DFT results

Crystal, Symmetry, System, Theory, Remark, Result
calcium sulphate(1 1 0), F-43m, slab thickness = 6.0 Å, HSE06@PBE, -, IP 8.76 eV
Mo5Se7Te3, Cm, "2D sheet, 1-layer", PBE+D3(BJ), doubtful, electron affinity χ 3.97 eV
InGa7Se7S, P3m1, "neutral selenium-site vacancy (V_{Se}) (site 1 of 7), 48-atom supercell, elemental reference states", PBE+D3, doubtful: it includes the strain energy of another functional's geometry, ΔE_f 2.82 eV
In5AlP6, Pm, -, HSE06@PBE, -, calculated maximum gap around the Fermi energy 1.431 eV; calculated electronic gap between occupied and empty levels 1.431 eV